Simulation summary

Co$_5$Cr$_2$Mn (space group No. 65); r2SCAN+rVV10; mean density of states in a window of roughly ±0.2 eV centred on E$_F$ 0.953 states/eV per atom
ZrNb2Ti3Ge2Si (space group Amm2); r2SCAN-L; mean density of states in a window of roughly ±0.2 eV centred on E$_F$ 0.346 states/eV per atom
NbSbTe (space group P4/nmm); DFT-r2SCAN; mean density of states in a window of roughly ±0.2 eV centred on E$_F$ 1.020 states/eV per atom
BiIn$_2$Se (space group No. 166), using the In$_2$BiTe cell parameters; rMS-RPBEl; mean density of states in a window of roughly ±0.2 eV centred on E$_F$ 0.439 states/eV per atom; mean carrier speed at the Fermi energy 8.334 10⁵ m/s
ditantalum boride (space group No. 140), -1.5% [100] uniaxial strain; DFT-r2SCAN; mean density of states in a window of roughly ±0.2 eV centred on E$_F$ 0.434 states/eV per atom; strain energy 4.582 meV per atom; uniaxial stress (tension positive) -7.350 GPa
Zn$_2$Au$_7$ (space group No. 162); DFT-r2SCAN; mean density of states in a window of roughly ±0.2 eV centred on E$_F$ 0.241 states/eV per atom
Co$_6$Ti$_2$B (space group No. 225); MS2; mean density of states in a window of roughly ±0.2 eV centred on E$_F$ 0.231 states/eV per atom; spin polarization near E$_F$ -79.90 %; highest spin moment of any atom 0.702 Bohr magnetons
ScHfPb (space group P4/nmm); vdW-DF-C09; mean density of states in a window of roughly ±0.2 eV centred on E$_F$ 0.630 states/eV per atom
palladium monotelluride (space group No. 225), biaxial ε$_∥$ = +1.5%, (001) plane; WC; mean density of states in a window of roughly ±0.2 eV centred on E$_F$ 0.628 states/eV per atom; mean carrier speed at the Fermi energy 9.318 10⁵ m/s; strain energy 6.598 meV per atom; mean in-plane stress σ$_∥$ (positive = tensile) 3.411 GPa
BiLa$_2$As (space group No. 123), at 1 GPa; AM05; mean density of states in a window of roughly ±0.2 eV centred on E$_F$ 0.122 states/eV per atom
NiAu$_3$Mo (space group No. 15), using the MoPt$_3$Ni cell parameters; DFT-PBEsol; mean density of states in a window of roughly ±0.2 eV centred on E$_F$ 0.923 states/eV per atom
Ni$_2$Co$_3$ (space group No. 123); DFT-r2SCAN; mean density of states in a window of roughly ±0.2 eV centred on E$_F$ 0.757 states/eV per atom; spin polarization near E$_F$ -63.16 %; highest spin moment of any atom 1.916 Bohr magnetons
Bi$_2$SnZn (space group No. 225); DFT-HSE06; mean density of states in a window of roughly ±0.2 eV centred on E$_F$ 0.543 states/eV per atom; mean carrier speed at the Fermi energy 9.824 10⁵ m/s
Zn$_4$PbSe$_5$ (space group No. 139); DFT-HSE06; mean density of states in a window of roughly ±0.2 eV centred on E$_F$ 0.088 states/eV per atom
CoCu3 (space group Cmmm); optPBE-vdW; mean density of states in a window of roughly ±0.2 eV centred on E$_F$ 0.671 states/eV per atom; mean carrier speed at the Fermi energy 3.499 10⁵ m/s; spin polarization near E$_F$ -45.02 %; highest spin moment of any atom 1.273 Bohr magnetons; μ$_{orb}$ of the most magnetic element 0.086 Bohr magnetons
AlRuMo (space group No. 187); DFT-r2SCAN; mean density of states in a window of roughly ±0.2 eV centred on E$_F$ 0.628 states/eV per atom; mean carrier speed at the Fermi energy 5.083 10⁵ m/s; G$_H$ 74.08 GPa; E$_{Hill}$ 200.7 GPa; elastic stiffness coefficient c$_{11}$ 373.1 GPa; elastic stiffness coefficient c$_{12}$ 234.9 GPa